Computed values

PBE run on SrPbTi2O6 (Imm2), +3% uniaxial deformation along [001], cell otherwise fixed finished: mean nearest-neighbour distance = 2.001 Å, minimum first-shell distance around Pb = 2.473 Å, longest Pb–X distance (X = first-shell neighbor) = 3.416 Å
SevenNet-l3i5 (machine-learned potential) run on molybdenum disulphide, freestanding sheet, uniaxially strained in-plane by +0.8%, normal to a shortest lattice vector finished: lowest ω_opt(Γ) (< 0 if imaginary) = 244.7 cm^-1
B3LYP run on vacancy-ordered double perovskite potassium hexachlorotitanate, +1.6% [110] uniaxial strain finished: theoretical E_g^dir = 3.760 eV
PBEsol run on scandium tantalate (Cmc21), under 5 GPa pressure (remark: doubtful) finished: CBM effective mass = 1.91 m0